First-principles data

Crystal; Symmetry; System; Functional; Unrelaxed formation energy [eV]; Change of net moment [μB]
Bi₂Ge₂Te₅; #160; neutral vacancy on the Ge sublattice (V_Ge), 3a position, fractional coordinates 0, 0, 0.59, germanium-rich environment; r2SCAN+rVV10; 0.06; 0.0